[MN15-L] CrRh₃ (Pm3̄m), +3.6% axial strain along [111] at fixed cross-section (remark: doubtful): mean density of states in a window of roughly ±0.2 eV centred on EF = 1.115 states/eV per atom, average Fermi velocity = 4.322 10⁵ m/s, spin polarization near the Fermi level = 24.15 %, max. atomic spin moment ms = 3.592 μB
[vdW-DF-C09] Ta2Ir (I4/mmm): mean density of states in a window of roughly ±0.2 eV centred on EF = 0.934 states/eV per atom, average Fermi velocity = 3.788 10⁵ m/s